DFT results

Task: estimate the r²SCAN+D4 result for cubic ZnSb2(0 0 1) (#205) (9.8 Å thin film).
Answer: electronic DOS in a window of about ±0.2 eV centered on the Fermi energy 0.348 states/eV per atom

Task: estimate the DFT-PBEsol result for rhombohedral ordered InP0.5Sb0.5 (#160) (remark: doubtful).
Answer: electronic DOS in a window of about ±0.2 eV centered on the Fermi energy 0.052 states/eV per atom

Q: What does PBEsol+SOC give for orthorhombic IrPtGe2 (#31)?
A: The electronic DOS in a window of about ±0.2 eV centered on the Fermi energy is 0.162 states/eV per atom.

Task: estimate the DFT-PBE result for rhombohedral ordered InAs0.5Sb0.5(11-20) (#166) (8.3 Å thin film).
Answer: electronic DOS in a window of about ±0.2 eV centered on the Fermi energy 0.567 states/eV per atom

Q: What does AM05 give for rhombohedral Li2RhPtGa4 (#166)?
A: The electronic DOS in a window of about ±0.2 eV centered on the Fermi energy is 0.329 states/eV per atom.

Task: estimate the rev-vdW-DF2 result for the (11-20) surface of TaNbN (P3m1) (6.2 Å film).
Answer: electronic DOS in a window of about ±0.2 eV centered on the Fermi energy 0.769 states/eV per atom

Task: estimate the DFT-PBE result for monoclinic CoCu3(0 0 1) (#15) (3.5 Å thin film).
Answer: electronic DOS in a window of about ±0.2 eV centered on the Fermi energy 0.851 states/eV per atom, DOS spin polarization near E_F -69.13 % and maximum site-projected spin moment 1.814 Bohr magnetons

Task: estimate the DFT-PBEsol result for trigonal Ag2In3(10-10) (#164) (12.2 Å thin film).
Answer: electronic DOS in a window of about ±0.2 eV centered on the Fermi energy 0.473 states/eV per atom

Task: estimate the DFT-PBEsol result for a (110)-oriented film of TiAu (roughly 7 Å in thickness, outermost Au sites occupied by Pt).
Answer: electronic DOS in a window of about ±0.2 eV centered on the Fermi energy 1.166 states/eV per atom, DOS spin polarization near E_F 12.94 % and maximum site-projected spin moment 0.364 Bohr magnetons

Q: What does optB88-vdW give for the (010) surface of Ti3CrN4 (C2/m) (5.9 Å film)?
A: The electronic DOS in a window of about ±0.2 eV centered on the Fermi energy is 0.480 states/eV per atom, the DOS spin polarization near E_F is -10.02 % and the maximum site-projected spin moment is 2.476 Bohr magnetons.

Task: estimate the DFT-PBEsol result for tetragonal NbS2(1 1 0) (#136) (8.5 Å thin film).
Answer: electronic DOS in a window of about ±0.2 eV centered on the Fermi energy 0.685 states/eV per atom

Q: What does DFT-PBE give for trigonal HfZrNbN3(11-20) (#156) (4.8 Å thin film)?
A: The electronic DOS in a window of about ±0.2 eV centered on the Fermi energy is 0.497 states/eV per atom.

Q: What does DFT-PBEsol give for monoclinic TiPdSi2 (#11)?
A: The electronic DOS in a window of about ±0.2 eV centered on the Fermi energy is 0.334 states/eV per atom.

Q: What does r²SCAN+rVV10 give for monoclinic NbMoS4 (#8)?
A: The electronic DOS in a window of about ±0.2 eV centered on the Fermi energy is 0.449 states/eV per atom.

Q: What does DFT (r2SCAN) give for monoclinic Ni3Al4(0 0 1) (#12) (6.2 Å thin film)?
A: The electronic DOS in a window of about ±0.2 eV centered on the Fermi energy is 0.613 states/eV per atom.

Q: What does DFT-PBE give for rhombohedral AuSbTe2(11-20) (#160) (8.3 Å thin film)?
A: The electronic DOS in a window of about ±0.2 eV centered on the Fermi energy is 0.582 states/eV per atom.

Task: estimate the DFT-PBEsol result for B20 NiSi (#198).
Answer: electronic DOS in a window of about ±0.2 eV centered on the Fermi energy 0.343 states/eV per atom

Task: estimate the DFT-PBE result for orthorhombic FeNiB2 (#31) (remark: doubtful).
Answer: electronic DOS in a window of about ±0.2 eV centered on the Fermi energy 0.311 states/eV per atom

Q: What does DFT (r2SCAN) give for MnP-type PdSi(1 0 0) (8.4 Å thin film)?
A: The electronic DOS in a window of about ±0.2 eV centered on the Fermi energy is 0.340 states/eV per atom.

Q: What does WC give for orthorhombic NbW(1 0 0) (#65) (6.4 Å thin film)?
A: The electronic DOS in a window of about ±0.2 eV centered on the Fermi energy is 1.824 states/eV per atom.

Q: What does optB88-vdW give for orthorhombic Ag2Cd(0 0 1) (#71) (13.5 Å thin film)?
A: The electronic DOS in a window of about ±0.2 eV centered on the Fermi energy is 0.308 states/eV per atom.

Q: What does DFT-PBEsol give for WC-type MoP(11-20) (9.7 Å thin film)?
A: The electronic DOS in a window of about ±0.2 eV centered on the Fermi energy is 0.901 states/eV per atom.

Task: estimate the DFT (LDA) result for a (11-20)-oriented film of Y2C (film thickness ~7 Å).
Answer: electronic DOS in a window of about ±0.2 eV centered on the Fermi energy 0.924 states/eV per atom

Q: What does DFT-PBE give for the (110) surface of LiBeIrCu (F-43m) (3.9 Å film) (remark: doubtful)?
A: The electronic DOS in a window of about ±0.2 eV centered on the Fermi energy is 0.356 states/eV per atom.